Computed values

CTeZn3 (#47), P = 16 GPa / DFT-LDA / longest distance from Te to its first shell of neighbours 2.577 Å / change in volume -12.25 %
W3MoS4Se4 (P3m1), +2.4% uniaxial strain along [1-100] / PBE+D3(BJ) (remark: doubtful) / mean electron effective mass 0.63 electron masses
MgAl2ZrO6 (Pmma), Pmma order with 33% unlike pairs / GGA-PBEsol / energy relative to the Imm2 order 26.59 meV/atom
Al3Ga3WO12 (R3) / HSE / computed smallest direct gap 4.359 eV
O2Ti(B) (#12), under biaxial strain of +2.4% in the (001) plane / DFT-LDA / computed smallest direct gap 2.842 eV [observed: unstrained TiO2 (anatase, I41/amd): smallest direct gap 3.5 eV]
AlN5Sc4 (#12), ε_biax = +2% in the (010) plane, all other strains zero / GGA-PBE / energy relative to the unstrained cell 12.87 meV/atom / mean in-plane stress, positive in tension 9.254 GPa
C6Si5Sn (#8), under biaxial strain of -3.6% in the (001) plane / MACE-MPA-0 (machine-learned potential) / energy relative to the unstrained cell 38.37 meV/atom / mean in-plane stress, positive in tension -15.61 GPa
Pb2SSe (#38) / DFT-LDA / hole mass (harmonic mean over directions) 0.211 m_e
hexagonal-diamond Ge (#194), ε_biax = +2.4% in the (0001) plane, all other strains zero / Tersoff (force field) / energy relative to the unstrained cell 15.04 meV/atom / mean in-plane stress, positive in tension 4.204 GPa
Al2LuO6Y (#155), under biaxial strain of -1% in the (0001) plane / PET-MAD-S 1.6+D3(BJ) (machine-learned potential) / volume 9.7 Å³ per atom
GeSi3 (C2), -1.5% biaxial strain in the (001) plane / MACE-MPA-0 (machine-learned potential) / volume 21.8 Å³ per atom
LiAgTaNbO6 (R3) / GGA-PBEsol (remark: doubtful) / hole mass (harmonic mean over directions) 1.909 m_e